TaMo4Se10 (P1) by r2SCAN+D3(BJ) -> lattice constant a 5.788 Å, lattice constant b 6.661 Å, lattice constant c 8.844 Å, density 7.292 g/cm³, mean distance to the nearest neighbour 2.528 Å, mean spacing of the layers 6.376 Å
ordered ZrS0.5Se1.25Te0.25 (P3m1), Cl_{Te}, 1 in 4 by vdW-DF3-opt1 -> density of states within about 0.4 eV of the Fermi level 0.253 states/eV per atom